Simulation summary

r2SCAN shifted to the HSE06 gap + SOC predicts that Cl2Pb3Se2 in C2/m has a n at 589 nm along the indicatrix axis 20° from the crystallographic c axis of 3.09, a refractive index at 589 nm for light polarized at 16° to a of 4.22 and a refractive index at 589 nm for light polarized along b of 4.42.
r2SCAN+rVV10 shifted to the HSE06 gap gives Ba5O2P2 in Ima2 a n (E ∥ a, λ = 589 nm) of 2.99, a refractive index at 589 nm for light polarized along b of 3.09 and a nc(589 nm) of 2.97.
r2SCAN shifted to the HSE06 gap gives Ac2O8PuTl in P2/m a refractive index at 589 nm for light polarized at 32° to a of 2.19, a refractive index at 589 nm for light polarized along b of 2.36 and a n at 589 nm along the indicatrix axis 40° from the crystallographic c axis of 2.45.
r2SCAN shifted to the HSE06 gap gives rutile SnO2 in P42/mnm an index of refraction at 589 nm for light polarized perpendicular to the c-axis of 1.95 and a nc(589 nm) of 2.02. As measured, SnO2 (P42/mnm) has a refractive index of 1.997 (cassiterite, single crystal, at 589 nm, in the basal plane, 298 K) and a refractive index of 2.093 (cassiterite, single crystal, at 589 nm, along c).